Simulation summary

- Cr3Fe3Ge2 (R32, No. 155): PET-OMat-S (machine-learned potential) K0 168 GPa
- TaMo3 (Immm), +1% uniaxial strain along [001]: optB88-vdW N(E) within ~0.2 eV of EF 0.496 states/eV per atom, average Fermi velocity 7.371 10⁵ m/s
- Ca2AlBiO6 (Fm-3m, No. 225): HSE06 average volume per atom 12.0 A^3/atom
- Li5IrO4 (C2/m, No. 12): TPSS N(E) within ~0.2 eV of EF 0.349 states/eV per atom, spin polarisation of the electronic states near the Fermi level -99.92 %, maximum local spin moment 1.309 μB
- TlHgF3 (Pm-3m, No. 221): WC average electron effective mass 0.56 m₀
- AlAs (Pa-3): GFN1-xTB (tight binding) K0 67 GPa [expt.: AlAs (zincblende, F-43m): bulk modulus = 77 GPa]
- In3Al3As5Sb (P3m1, No. 156): LAK median ħω of optical transitions 4.463 eV
- Ba2TaO4 (I4/mmm, No. 139): PBEsol elastic constant C33 210.5 GPa, elastic constant C44 38.82 GPa, polycrystalline Poisson's ratio ν (Hill average) 0.309, aggregate compressional wave velocity VP 5.048 km/s, transverse wave speed cT in a polycrystalline solid 2.654 km/s, Debye temperature (elastic) 353.1 K